Computed values

## SiH(CH3)3* → Si(CH3)3* + H* on Ir(111) already carrying 11.6 × 10¹⁴ F adatoms/cm², periodic surface cell of 1.03 square nanometres
harmonic transition-state theory on rev-vdW-DF2 results
remark: this method missed its lab check on clean surfaces' barriers; an adsorbed state may be short-lived; may be too fast, as any rise to the separated fragments isn't counted
log10 k_fwd (s⁻¹) at 200 °C: 10.7
log10 k_fwd (s⁻¹) at 300 °C: 10.7
log10 k_fwd (s⁻¹) at 400 °C: 10.8

## reaction Ti(C6H6)2* → Ti(cyclo[CCHCHCHCHCH])(C6H6)* + H* on Al-terminated γ-TiAl(110)
harmonic transition-state theory on rev-vdW-DF2 results
remark: this method missed its lab check on barriers; the barrier may be too low, as DFT didn't follow the whole path
log10 k_fwd (s⁻¹) at 200 °C: 5.7
log10 k_fwd (s⁻¹) at 300 °C: 6.8
log10 k_fwd (s⁻¹) at 400 °C: 7.6
log10 of the backward rate constant in site⁻¹ s⁻¹ at 300 °C and unit coverages: -3.0
log10 of the reactive sticking coefficient at 300 °C: -3.9

## the reaction MoF6* + Si* → MoF5* + SiF* on Si-terminated Mo5Si3(110)
harmonic transition-state theory on rev-vdW-DF2 results
remark: this method missed its lab check on barriers; the saddle is only one stage's, and another may be higher; DFT didn't follow the whole path
log10 of the forward rate constant in s⁻¹ at 200 °C, per site at unit coverages: 7.8
log10 of the forward rate constant in s⁻¹ at 300 °C, per site at unit coverages: 8.8
log10 of the forward rate constant in s⁻¹ at 400 °C, per site at unit coverages: 9.5
log10 of the backward rate constant in site⁻¹ s⁻¹ at 300 °C and unit coverages: -6.5

## the reaction CH3OH* → CH2OH* + H* on Ni-terminated δ-Ni2Si(100) (axes b < a < c)
harmonic transition-state theory on RPBE//rev-vdW-DF2 results
log10 k_fwd (s⁻¹) at 200 °C: 1.6
log10 k_fwd (s⁻¹) at 300 °C: 3.4
log10 k_fwd (s⁻¹) at 400 °C: 4.7
log10 of the backward rate constant in site⁻¹ s⁻¹ at 300 °C and unit coverages: 9.1
log10 of the reactive sticking coefficient at 300 °C: -10.2

## H atom transfer from adsorbed CHC to the Al-terminated θ-CuAl2(001) surface, leaving C2*
harmonic transition-state theory on optB88-vdW//rev-vdW-DF2 results
remark: the same calculation in rev-vdW-DF2 missed its lab check on barriers; the surface itself rearranges
log10 k_fwd (s⁻¹) at 200 °C: 6.1
log10 k_fwd (s⁻¹) at 300 °C: 7.4
log10 k_fwd (s⁻¹) at 400 °C: 8.3
log10 of the backward rate constant in site⁻¹ s⁻¹ at 300 °C and unit coverages: 8.6

## H atom transfer from adsorbed HCN to the Si-terminated TaSi2(10-12) surface, leaving CN*
harmonic transition-state theory on optB88-vdW//rev-vdW-DF2 results
remark: the same calculation in rev-vdW-DF2 missed its lab check on barriers; the surface itself rearranges
log10 k_fwd (s⁻¹) at 200 °C: 3.5
log10 k_fwd (s⁻¹) at 300 °C: 5.3
log10 k_fwd (s⁻¹) at 400 °C: 6.6
log10 of the backward rate constant in site⁻¹ s⁻¹ at 300 °C and unit coverages: 7.0
log10 of the reactive sticking coefficient at 300 °C: 0.0

## reaction Mo((CH3)3CN)2(NH)* → Mo((CH3)3CN)2* + NH* on Mo/N-terminated β-Mo2N(001)
harmonic transition-state theory on rev-vdW-DF2 results
remark: this method missed its lab check on barriers
log10 k_fwd (s⁻¹) at 200 °C: 1.9
log10 k_fwd (s⁻¹) at 300 °C: 3.9
log10 k_fwd (s⁻¹) at 400 °C: 5.3

## the reaction Ti(N(CH3)2)2* → Ti(N(CH3)2)* + N(CH3)2* on Si-terminated C49-TiSi2(021) (axes a < c < b)
harmonic transition-state theory on RPBE//rev-vdW-DF2 results
log10 k_fwd (s⁻¹) at 200 °C: 12.9
log10 k_fwd (s⁻¹) at 300 °C: 12.9
log10 k_fwd (s⁻¹) at 400 °C: 13.0
log10 of the backward rate constant in site⁻¹ s⁻¹ at 300 °C and unit coverages: 9.5

## surface reaction CHCHCCH2O(ads) + O(ads) → CCHCCH2O(ads) + OH(ads) on Ru(10-11)
harmonic transition-state theory on RPBE//rev-vdW-DF2 results
log10 of the forward rate constant in s⁻¹ at 200 °C, per site at unit coverages: -0.7
log10 of the forward rate constant in s⁻¹ at 300 °C, per site at unit coverages: 1.7
log10 of the forward rate constant in s⁻¹ at 400 °C, per site at unit coverages: 3.4
log10 of the backward rate constant in site⁻¹ s⁻¹ at 300 °C and unit coverages: 6.0

## the reaction C2H6* → 2 CH3* on Co/Si-terminated CoSi(100)
harmonic transition-state theory on optB88-vdW//rev-vdW-DF2 results
remark: the same calculation in rev-vdW-DF2 missed its lab check on barriers
log10 k_fwd (s⁻¹) at 200 °C: -11.0
log10 k_fwd (s⁻¹) at 300 °C: -6.9
log10 k_fwd (s⁻¹) at 400 °C: -4.0
log10 of the backward rate constant in site⁻¹ s⁻¹ at 300 °C and unit coverages: -5.9
log10 of the reactive sticking coefficient at 300 °C: -18.3

## Si(CH3)2(OH)* → Si(CH3)(OH)* + CH3* on Mo(110)
harmonic transition-state theory on optB88-vdW//rev-vdW-DF2 results
remark: the same calculation in rev-vdW-DF2 missed its lab check on barriers
log10 k_fwd (s⁻¹) at 200 °C: 6.8
log10 k_fwd (s⁻¹) at 300 °C: 7.8
log10 k_fwd (s⁻¹) at 400 °C: 8.6
log10 of the backward rate constant in site⁻¹ s⁻¹ at 300 °C and unit coverages: 4.9

## I atom transfer from adsorbed SiClI to the Si-terminated NbSi2(10-12) surface, leaving SiCl*
harmonic transition-state theory on RPBE//rev-vdW-DF2 results
remark: the saddle has no imaginary mode on a rigid slab; the surface itself rearranges
log10 k_fwd (s⁻¹) at 200 °C: 11.3
log10 k_fwd (s⁻¹) at 300 °C: 11.5
log10 k_fwd (s⁻¹) at 400 °C: 11.6
log10 of the backward rate constant in site⁻¹ s⁻¹ at 300 °C and unit coverages: 3.5

## elementary step CH2OH* → CH2* + OH* on IrAl(110) with mixed Al/Ir termination
harmonic transition-state theory on RPBE//rev-vdW-DF2 results
log10 k_fwd (s⁻¹) at 200 °C: 8.5
log10 k_fwd (s⁻¹) at 300 °C: 9.3
log10 k_fwd (s⁻¹) at 400 °C: 9.9
log10 of the backward rate constant in site⁻¹ s⁻¹ at 300 °C and unit coverages: 7.2

## CH3NH2* ⟶ CH2NH2* + H* dissociation on the mixed Ru/Si-terminated (110) facet of RuSi (CsCl type)
harmonic transition-state theory on RPBE//rev-vdW-DF2 results
log10 k_fwd (s⁻¹) at 200 °C: -1.4
log10 k_fwd (s⁻¹) at 300 °C: 1.0
log10 k_fwd (s⁻¹) at 400 °C: 2.7
log10 of the backward rate constant in site⁻¹ s⁻¹ at 300 °C and unit coverages: 7.0
log10 of the reactive sticking coefficient at 300 °C: -12.1

## the reaction cyclo[C(CH2CH3)CH2CH2CH2CH]* → cyclo[C(CH2CH3)CH2CH2CHCH]* + H* on Ni/Si-terminated NiSi(010) (axes b < a < c)
harmonic transition-state theory on RPBE//rev-vdW-DF2 results
log10 k_fwd (s⁻¹) at 200 °C: -0.3
log10 k_fwd (s⁻¹) at 300 °C: 2.0
log10 k_fwd (s⁻¹) at 400 °C: 3.6
log10 of the backward rate constant in site⁻¹ s⁻¹ at 300 °C and unit coverages: 5.3
log10 of the reactive sticking coefficient at 300 °C: -13.7

## dissociation of adsorbed CHCHCHCHC into adsorbed CCHCHCHC and H on Co(0001)
harmonic transition-state theory on r²SCAN+rVV10//rev-vdW-DF2 results
remark: the same calculation in rev-vdW-DF2 missed its lab check on barriers
log10 k_fwd (s⁻¹) at 200 °C: 9.8
log10 k_fwd (s⁻¹) at 300 °C: 10.4
log10 k_fwd (s⁻¹) at 400 °C: 10.9
log10 of the backward rate constant in site⁻¹ s⁻¹ at 300 °C and unit coverages: 6.8

## the reaction Co(CH2CHCH2)(CO)3* → Co(CO)3* + CH2CHCH2* on Al/Co-terminated CoAl(110)
harmonic transition-state theory on rev-vdW-DF2 results
remark: this method missed its lab check on barriers; the program warned about an electronic state
log10 k_fwd (s⁻¹) at 200 °C: 8.8
log10 k_fwd (s⁻¹) at 300 °C: 9.7
log10 k_fwd (s⁻¹) at 400 °C: 10.3
log10 of the backward rate constant in site⁻¹ s⁻¹ at 300 °C and unit coverages: -16.9
log10 of the reactive sticking coefficient at 300 °C: -2.7

## reaction CNH2* → CNH* + H* on Si-terminated ZrSi2(021) (axes c < a < b)
harmonic transition-state theory on RPBE//rev-vdW-DF2 results
log10 k_fwd (s⁻¹) at 200 °C: 6.7
log10 k_fwd (s⁻¹) at 300 °C: 7.8
log10 k_fwd (s⁻¹) at 400 °C: 8.6
log10 of the backward rate constant in site⁻¹ s⁻¹ at 300 °C and unit coverages: 5.5

## reaction AlH2(EtCp)* → AlH2* + (EtCp)* on Al-terminated RuAl(100)
harmonic transition-state theory on rev-vdW-DF2 results
remark: this method missed its lab check on barriers
log10 k_fwd (s⁻¹) at 200 °C: 5.6
log10 k_fwd (s⁻¹) at 300 °C: 6.8
log10 k_fwd (s⁻¹) at 400 °C: 7.7
log10 of the backward rate constant in site⁻¹ s⁻¹ at 300 °C and unit coverages: 7.7
log10 of the reactive sticking coefficient at 300 °C: 0.0

## surface reaction NH3(ads) + F(ads) → NH2(ads) + HF(ads) on N/Ti-terminated TiN(100)
harmonic transition-state theory on rev-vdW-DF2 results
remark: this method missed its lab check on barriers; freeing the products takes more than this barrier; a lower minimum lies just before the saddle; a reactant or product has no intact minimum
log10 of the forward rate constant in s⁻¹ at 200 °C, per site at unit coverages: -4.9
log10 of the forward rate constant in s⁻¹ at 300 °C, per site at unit coverages: -1.7
log10 of the forward rate constant in s⁻¹ at 400 °C, per site at unit coverages: 0.6

## the reaction HCO* → CH* + O* on Si-terminated PtSi(011) (axes b < a < c)
harmonic transition-state theory on r²SCAN+rVV10//rev-vdW-DF2 results
remark: the same calculation in rev-vdW-DF2 missed its lab check on barriers
log10 k_fwd (s⁻¹) at 200 °C: -0.4
log10 k_fwd (s⁻¹) at 300 °C: 2.1
log10 k_fwd (s⁻¹) at 400 °C: 3.8

## F atom transfer from adsorbed SiF3CH3 to the Si-terminated CoSi2(111) surface, leaving SiF2CH3*
harmonic transition-state theory on r²SCAN+rVV10//rev-vdW-DF2 results
remark: the same calculation in rev-vdW-DF2 missed its lab check on barriers
log10 k_fwd (s⁻¹) at 200 °C: 0.3
log10 k_fwd (s⁻¹) at 300 °C: 2.4
log10 k_fwd (s⁻¹) at 400 °C: 3.8
log10 of the backward rate constant in site⁻¹ s⁻¹ at 300 °C and unit coverages: 0.4
log10 of the reactive sticking coefficient at 300 °C: -10.7

## dissociation of adsorbed BHF into adsorbed BF and H on Pt(111)
harmonic transition-state theory on optB88-vdW//rev-vdW-DF2 results
remark: the same calculation in rev-vdW-DF2 missed its lab check on barriers; the saddle is mainly another motion than the bond's breaking
log10 k_fwd (s⁻¹) at 200 °C: 11.5
log10 k_fwd (s⁻¹) at 300 °C: 11.6
log10 k_fwd (s⁻¹) at 400 °C: 11.7
log10 of the backward rate constant in site⁻¹ s⁻¹ at 300 °C and unit coverages: 1.1

## Cl atom transfer from adsorbed AlBrCl to the Al-terminated Al3Ti(110) surface, leaving AlBr*
harmonic transition-state theory on RPBE//rev-vdW-DF2 results
log10 k_fwd (s⁻¹) at 200 °C: 8.9
log10 k_fwd (s⁻¹) at 300 °C: 9.6
log10 k_fwd (s⁻¹) at 400 °C: 10.0
log10 of the backward rate constant in site⁻¹ s⁻¹ at 300 °C and unit coverages: 11.9

## reaction Al(dmap)(CH3)* → Al(CH3)* + dmap* on Al/Ni-terminated NiAl(110), dmap: 1-dimethylamino-2-propoxide
harmonic transition-state theory on r²SCAN+rVV10//rev-vdW-DF2 results
remark: the same calculation in rev-vdW-DF2 missed its lab check on barriers; no saddle was found on the path
log10 k_fwd (s⁻¹) at 200 °C: 3.5
log10 k_fwd (s⁻¹) at 300 °C: 5.5
log10 k_fwd (s⁻¹) at 400 °C: 6.8
log10 of the backward rate constant in site⁻¹ s⁻¹ at 300 °C and unit coverages: 10.9

## cyclo[C(CHC)CHCHCHCH]* → CHCHC(CHC)CHCH* on Ni(111)
harmonic transition-state theory on optB88-vdW//rev-vdW-DF2 results
remark: the same calculation in rev-vdW-DF2 missed its lab check on barriers
log10 k_fwd (s⁻¹) at 200 °C: 2.3
log10 k_fwd (s⁻¹) at 300 °C: 4.2
log10 k_fwd (s⁻¹) at 400 °C: 5.5
log10 of the reverse rate coefficient in s⁻¹ at 300 °C: 10.7

## Rh(CH2CHCH)(CO)2* dissociation into Rh(CO)2* and CH2CHCH* on O-precovered Rh(111) (9.9 O/nm²), periodic surface cell of 1.01 square nanometres
harmonic transition-state theory on RPBE//rev-vdW-DF2 results
remark: the layer rearranges into a higher form than its reference, and a lower one may exist; the search may have missed a lower arrangement of the layer
log10 k_fwd (s⁻¹) at 200 °C: 0.6
log10 k_fwd (s⁻¹) at 300 °C: 3.0
log10 k_fwd (s⁻¹) at 400 °C: 4.7
log10 of the backward rate constant in site⁻¹ s⁻¹ at 300 °C and unit coverages: 0.4

## elementary step CH3NCCH2* → CH3N* + CH2C* on Al3Sc(111) with mixed Al/Sc termination
harmonic transition-state theory on optB88-vdW//rev-vdW-DF2 results
remark: the same calculation in rev-vdW-DF2 missed its lab check on barriers
log10 k_fwd (s⁻¹) at 200 °C: 3.8
log10 k_fwd (s⁻¹) at 300 °C: 5.5
log10 k_fwd (s⁻¹) at 400 °C: 6.7
log10 of the backward rate constant in site⁻¹ s⁻¹ at 300 °C and unit coverages: -0.9
log10 of the reactive sticking coefficient at 300 °C: 0.0

## the reaction HCHO* → CH2* + O* on Si-terminated hexagonal MoSi2(10-11)
harmonic transition-state theory on rev-vdW-DF2 results
remark: this method missed its lab check on barriers
log10 k_fwd (s⁻¹) at 200 °C: 3.2
log10 k_fwd (s⁻¹) at 300 °C: 5.0
log10 k_fwd (s⁻¹) at 400 °C: 6.2
log10 of the backward rate constant in site⁻¹ s⁻¹ at 300 °C and unit coverages: -4.4
log10 of the reactive sticking coefficient at 300 °C: 0.0

## the reaction CH2OH* → CHOH* + H* on Cu(111)
harmonic transition-state theory on rev-vdW-DF2 results
remark: this method missed its lab check on barriers
log10 k_fwd (s⁻¹) at 200 °C: 5.3
log10 k_fwd (s⁻¹) at 300 °C: 6.6
log10 k_fwd (s⁻¹) at 400 °C: 7.6
log10 of the backward rate constant in site⁻¹ s⁻¹ at 300 °C and unit coverages: 9.4

## surface reaction Rh(C2H5)(PF3)2(ads) + H(ads) → Rh(PF3)2(ads) + C2H6(ads) on Al/Rh-terminated RhAl(110)
harmonic transition-state theory on RPBE//rev-vdW-DF2 results
log10 of the forward rate constant in s⁻¹ at 200 °C, per site at unit coverages: 9.2
log10 of the forward rate constant in s⁻¹ at 300 °C, per site at unit coverages: 9.9
log10 of the forward rate constant in s⁻¹ at 400 °C, per site at unit coverages: 10.3
log10 of the backward rate constant in site⁻¹ s⁻¹ at 300 °C and unit coverages: -1.0

## surface reaction WO2Cl2(ads) + SiH3(ads) → WO2Cl(ads) + SiH3Cl(ads) on W(110)
harmonic transition-state theory on optB88-vdW//rev-vdW-DF2 results
remark: the same calculation in rev-vdW-DF2 missed its lab check on barriers; a pose with a barely broken bond is lower
log10 of the forward rate constant in s⁻¹ at 200 °C, per site at unit coverages: 1.1
log10 of the forward rate constant in s⁻¹ at 300 °C, per site at unit coverages: 3.2
log10 of the forward rate constant in s⁻¹ at 400 °C, per site at unit coverages: 4.7